formula & symmetry & system & functional & remark & formation energy [eV per atom] & expt. \\
\hline
cubic Cd$_2$Ge (cadmium germanide) & Fm$\bar{3}$m, no. 225 & - & r2SCAN meta-GGA & - & 0.09 & - \\
tetragonal GdYSi$_4$ (gadolinium yttrium silicide) & I$\bar{4}$m2, no. 119 & - & DFT (PBEsol) & - & -0.65 & - \\
Hf2Ag & I4/mmm & - & PET-OMat-S (machine-learned potential) & - & -0.13 & - \\
CuSbSe2O8 & Pm & - & DFT (PBEsol) & - & -0.68 & - \\
trigonal MgHg$_2$PbS$_4$ (magnesium mercury lead sulfide) & P3m1, no. 156 & - & MACE-MPA-0+D3(BJ) (machine-learned potential) & - & -0.55 & - \\
hexagonal TaNbC$_2$ (tantalum niobium carbide) & P$\bar{6}$m2, no. 187 & - & WC & doubtful: it includes the strain energy of another functional's geometry & -0.59 & - \\
Se$_3$TeTiZr & - & ultrathin sheet & r2SCAN meta-GGA & doubtful: it includes the strain energy of another functional's geometry & -1.26 & - \\
orthorhombic C$_2$Ge$_2$PbSi$_3$ & Cmm2, no. 35 & - & AM05 & doubtful: it includes the strain energy of another functional's geometry & 0.47 & - \\
tetragonal Al$_2$PSb & P$\bar{4}$m2, no. 115 & - & PBE+D3 & - & -0.33 & - \\
rhombohedral NbTaW$_2$Mo$_4$ intermetallic & R$\bar{3}$m, no. 166 & - & DFT (PBEsol) & - & -0.12 & - \\
tetragonal lithium gallate & P4$_1$2$_1$2, no. 92 & - & DFT (PBEsol) & - & -2.06 & - \\
PbSrNb2O6 & P4/mmm & - & DFT (PBE) & - & -2.40 & - \\
tetragonal Mn$_2$Ni$_3$Au$_3$ intermetallic & P$\bar{4}$m2, no. 115 & - & DFT (PBEsol) & - & -0.04 & - \\
monoclinic Al$_2$In$_2$N$_3$P & Pm, no. 6 & - & MS2 & doubtful: it includes the strain energy of another functional's geometry & -0.31 & - \\
trigonal Ba$_4$HgSnS$_6$ (barium mercury tin sulfide) & P$\bar{3}$m1, no. 164 & - & DFT (PBE) & - & -1.44 & - \\
AuGaSeTe & I212121 & - & PET-OMat-S (machine-learned potential) & - & -0.27 & - \\
tetragonal F$_2$I$_4$Na$_3$Sc & I4/mmm, no. 139 & - & MS2 & doubtful: it includes the strain energy of another functional's geometry & -1.92 & - \\
WVO4 & Cmmm & - & DFT (PBE) & doubtful: it includes the strain energy of another functional's geometry & -2.12 & - \\
trigonal AlB$_2$Sb$_3$ & P3m1, no. 156 & - & MACE-MPA-0 (machine-learned potential) & - & 0.31 & - \\
rhombohedral HfTaC$_2$ (hafnium tantalum carbide) & R$\bar{3}$m, no. 166 & - & SevenNet-0 (machine-learned potential) & - & -0.86 & - \\
hexagonal Hf$_3$C$_2$ (hafnium carbide) & P6$_3$/mmc, no. 194 & - & PET-OMAD-S (machine-learned potential) & - & -0.78 & - \\
monoclinic C$_6$Si$_5$Sn & Cm, no. 8 & - & DFT (PBE) & doubtful: it includes the strain energy of another functional's geometry & 0.02 & - \\
trigonal RuNi$_2$Si$_6$ (ruthenium nickel silicide) & P$\bar{3}$m1, no. 164 & - & DFT (PBEsol) & - & -0.43 & - \\
tetragonal GeO$_4$Si & I4$_1$md, no. 109 & - & DFT (PBEsol) & doubtful: it includes the strain energy of another functional's geometry & -2.27 & - \\
Ba3HfPb2O9 & P4/mmm & - & r2SCAN meta-GGA & - & -2.54 & - \\
hexagonal ScRu$_2$ intermetallic & P6$_3$/mmc, no. 194 & - & DFT (PBE) & doubtful: it includes the strain energy of another functional's geometry & -0.37 & - \\
antifluorite magnesium plumbide & - & - & PET-MAD-S 1.6 (machine-learned potential) & - & -0.17 & formation enthalpy = -52.72 kJ/mol, or -0.1821 eV/atom (antifluorite, 300 K) \\
rhombohedral NaPd$_2$O$_3$ (sodium palladium oxide) & R$\bar{3}$m, no. 166 & - & revTPSS & doubtful: it includes the strain energy of another functional's geometry & -0.72 & - \\
monoclinic Ca$_2$FeO$_6$Sb & P2$_1$/m, no. 11 & - & PBE+U & - & -2.54 & - \\
Pb2SnTiO6 & R3m & - & DFT (PBE) & doubtful: it includes the strain energy of another functional's geometry & -1.77 & - \\
orthorhombic AsGaIn$_2$Sb$_2$ & Imm2, no. 44 & - & DFT (PBEsol) & - & -0.11 & - \\
GeSc2SeTe3 & - & sheet & rSCAN & - & -1.10 & - \\